Simulation summary

wurtzite CdSe [No. 186], biaxial ε_∥ = +1.6%, (11-20) plane; PET-OMAD-S (machine-learned potential); strain energy E_s 3.027 meV per atom; average in-plane normal stress (+ tensile, − compressive) 1.113 GPa
AlN, 2D sheet, +0.8% uniaxial strain along the shortest lattice vector; PET-OMAD-S (machine-learned potential); strain energy E_s 0.813 meV per atom; 2D uniaxial stress σ (positive in tension) 0.803 N/m
rhombohedral ordered Ga0.5Al0.5N [No. 160], strained +6.75% in shear between [11-20] and [1-100]; SevenNet-0 (machine-learned potential); strain energy E_s 18.09 meV per atom; shearing stress 7.691 GPa
trigonal CoO6Zn5 [No. 156], biaxial ε_∥ = +2%, (0001) plane; SevenNet-l3i5 (machine-learned potential); strain energy E_s 5.580 meV per atom; average in-plane normal stress (+ tensile, − compressive) 3.536 GPa
Hf2SeSF4 [P4/mmm], +1.8% shear strain between [001] and [110]; CHGNet 0.3.0 (machine-learned potential); strain energy E_s 0.459 meV per atom; shearing stress 0.359 GPa
RbAlO2 [Fd-3m], +2.4% biaxial strain in the (001) plane; RPBE; strain energy E_s 5.190 meV per atom; average in-plane normal stress (+ tensile, − compressive) 2.018 GPa
rhombohedral CuInSe2 [No. 160], uniaxial [11-20] strain of +2%; PET-OMat-S (machine-learned potential); strain energy E_s 1.786 meV per atom; σ (uniaxial, tension positive) 1.142 GPa
β-O2Sb [No. 15], uniaxial [001] strain of +0.8%; PBEsol+D3(BJ); strain energy E_s 0.393 meV per atom; σ (uniaxial, tension positive) 1.271 GPa
cubic O3W, biaxial ε_∥ = -0.5%, (001) plane; PBEsol; strain energy E_s 1.629 meV per atom; average in-plane normal stress (+ tensile, − compressive) -3.517 GPa
HfTiCl8 [P2], +3% uniaxial strain along [001], other dimensions held; PBE+D3(BJ); strain energy E_s 1.165 meV per atom; σ (uniaxial, tension positive) 0.433 GPa
orthorhombic CdPb3SeTe3 [No. 38], strained +2.4% in shear between [010] and [100]; GFN1-xTB (tight binding); strain energy E_s 0.690 meV per atom; shearing stress 0.321 GPa
monoclinic Al2In3N6Sc [No. 8], strained +2.4% in shear between [100] and [010]; PET-OMAD-S (machine-learned potential); strain energy E_s 1.365 meV per atom; shearing stress 1.357 GPa